Computed values

Q: What does r2SCAN+rVV10 give for Bi2 Ge1 Te4 (R-3m)?
A: The mass per unit volume is 7.31 g cm⁻³, the energy relative to competing phases is 22 meV/atom and the cohesive energy is 2.93 eV per atom.
Measurements on it find a density of 7.512 g/cm³ (trigonal, calculated from X-ray cell).